Calculated properties

The etch step (*O)3Si(CH3) + HF(g) + HF(g) → (*O)2SiF(CH3) + *OH + HF(g) (HF breaking the Si-O back bond, with a second HF as the proton's relay) on a-SiO2 with 4.1 Si-CH3 groups/nm² (initial d(Si-O) = 1.62, 1.64, 1.67 Å and d(Si-C) = 1.85 Å at the reacting Si, 1.62 Å bond broken, cell area 1.45 nm²) was studied in HSE06-D3(BJ)//r2SCAN+rVV10 (remark: may include the release of crowding strain; one patch of a glass that a learned potential made; one site of one small amorphous model), where its computed gap between the highest occupied and lowest unoccupied levels of the thin slab, surface states included, after the step and loss of any gaseous product equals 6.53 eV, its slab HOMO energy vs. vacuum after reaction, with any gas-phase product removed equals -7.54 eV and its position of the slab's lowest empty electronic level after the step and loss of any gaseous product (vacuum level set to zero) equals -1.00 eV.